CdSe in Fm-3m, cubic
functional: LDA
remark: doubtful
density of states within about 0.4 eV of the Fermi level: 0.217 states/eV per atom

Hf4CN3 in Cmmm, orthorhombic, zirconium at the hafnium position (Zr_Hf) (next to 2 C and 4 N), 6.25% Zr
functional: r²SCAN+rVV10
density of states within about 0.4 eV of the Fermi level: 0.254 states/eV per atom

Mo4IrPt3 in Pmm2, orthorhombic, tantalum at the molybdenum position (Ta_Mo) (site 4 of 4), 12.5% Ta
functional: PBE
remark: doubtful: the average over energy may be far from the value at the Fermi level itself, and can even change the other way
density of states within about 0.4 eV of the Fermi level: 0.606 states/eV per atom

Nb2SSe3 in P-6m2, hexagonal, neutral hydrogen in an interstitial position (H_i), 36-atom cell
functional: LDA
remark: doubtful
density of states within about 0.4 eV of the Fermi level: 0.641 states/eV per atom